Simulation summary

Ir5Cr (P-62m, #189), (10-10) face, 12.2 Å thick layer; HSE06 (remark: doubtful: it includes the strain energy of another functional's geometry); surface energy per unit area 3.6 J m⁻²
Pb4MgSe5 (C2/m, #12), (100) face, 12.2 Å thick layer; PET-OMAD-S (machine-learned potential); surface energy per unit area 0.4 J m⁻²
La2Sb (Pnma, #62), (010) face, 10.1 Å thick layer; HSE06 (remark: doubtful: it includes the strain energy of another functional's geometry); surface energy per unit area 0.8 J m⁻²
YNi2B2C (yttrium nickel borocarbide) (I4/mmm, #139), (100) face, 7.0 Å thick layer; PBEsol; surface energy per unit area 2.4 J m⁻²
La2Ni2Sn (P4/mbm), (100) surface, 11.2 Å film; r2SCAN+rVV10; surface energy per unit area 1.3 J m⁻²
ZnHgCdS3 (P2_1, #4), (100) face, 12.0 Å thick layer; HSE06; surface energy per unit area 0.3 J m⁻²
Ni2Zr2Sc (P4/mbm, #127), (100) face, 3.6 Å thick layer; MS0 (remark: doubtful: it includes the strain energy of another functional's geometry); surface energy per unit area 1.9 J m⁻²
Sn2Ag2La (I4/mmm, #139), (100) face, 9.0 Å thick layer; HSE12 (remark: doubtful: it includes the strain energy of another functional's geometry); surface energy per unit area 1.1 J m⁻²